Calculated properties

formula	symmetry	system	method	remark	overall ΔE per removed atom [eV]
amorphous Al2O3 with 7.2 F per nm²	-	reaction Al* + 3 F* + 3 H(Me2amd)(g) → Al vacancy + Al(Me2amd)3(g) + 3 HF(g) (Me2amd = N,N'-dimethylacetamidinate) at a top Al atom (originally bonded to 2 O and 2 F), 1.11 nm² cell	r2SCAN+rVV10	this method missed its lab check on which materials etch; one patch of a glass that a learned potential made; the surface is metastable, as it has a lower form	4.26
amorphous HfOF2	-	reaction Hf* + 4 F* + 2 Hhfac(g) → Hf vacancy + HfF2(hfac)2(g) + 2 HF(g) at a top Hf atom (originally bonded to 6 F), 1.39 nm² cell	rev-vdW-DF2//r2SCAN+rVV10	r2SCAN+rVV10 missed its lab check on which materials etch; one site of one small amorphous model	1.96
bulk ZnO	P63mc	etch reaction ZnO(s) + 2 CH3COOH(g) → Zn(CH3COO)2(g) + H2O(g)	r2SCAN+rVV10	-	0.89
LaF3 (0001) surface	-	reaction La* + 3 F* + Al(CH3)3(g) → La vacancy + LaF2(CH3)(g) + AlF(CH3)2(g) at a top La atom (originally bonded to 9 F), 1.33 nm² cell	ωB97M-V//r2SCAN+rVV10	r2SCAN+rVV10 missed its lab check on which materials etch	7.23
bulk ZrF4 crystal	C2/c	etch reaction ZrF4(s) + HI(g) → ZrF3I(g) + HF(g)	r2SCAN+rVV10	-	2.89
amorphous HfO2 (6.7 F nm⁻²)	-	reaction Hf* + 4 F* + 3 SiCl4(g) → Hf vacancy + HfFCl3(g) + 3 SiFCl3(g) at a top Hf atom (originally bonded to 5 F and 1 O), 1.19 nm² cell	RPBE//r2SCAN+rVV10	r2SCAN+rVV10 missed its lab check on which materials etch; one patch of a glass that a learned potential made; the surface is metastable, as it has a lower form	0.79
a-AlOF	-	reaction Al* + 3 F* + 3 HNMe2(g) → Al vacancy + Al(NMe2)3(g) + 3 HF(g) at a top Al atom (originally bonded to 4 F and 2 O), in a rebuilt form of the surface, 1.39 nm² cell	RPBE//r2SCAN+rVV10	r2SCAN+rVV10 missed its lab check on which materials etch; one site of one small amorphous model	6.43
bulk ZrF4 crystal	C2/c	etch reaction ZrF4(s) + 2 PMe3(g) → ZrF4(PMe3)2(g)	ωB97M-V//r2SCAN+rVV10	only r2SCAN+rVV10 has a lab check's verdict	1.05
δ-ZnCl2(100) surface	-	reaction Zn* + 2 Cl* + 2 THF(g) → Zn vacancy + ZnCl2(THF)2(g) at a top Zn atom (originally bonded to 4 Cl), 1.82 nm² cell	HSE06-D3(BJ)//r2SCAN+rVV10	not checked against measurements	1.11
bulk MgCl2 crystal	R-3m	etch reaction MgCl2(s) + 2 H2(g) → MgH2(g) + 2 HCl(g)	RPBE//r2SCAN+rVV10	only r2SCAN+rVV10 has a lab check's verdict	5.11
fluorinated β-Ga2O3(010), θ(F) = 11.6 nm⁻²	-	reaction Ga* + 3 F* + 2 Al(CH3)3(g) → Ga vacancy + GaF(CH3)2(g) + 2 AlF(CH3)2(g) at a top Ga atom (originally bonded to 3 F and 2 O), 1.37 nm² cell	rev-vdW-DF2//r2SCAN+rVV10	r2SCAN+rVV10 missed its lab check on which materials etch; the surface is metastable, as it has a lower form	1.26
bulk NiCl2 crystal	R-3m	etch reaction NiCl2(s) + 2 H2O(g) → Ni(OH)2(g) + 2 HCl(g)	r2SCAN+rVV10	-	4.29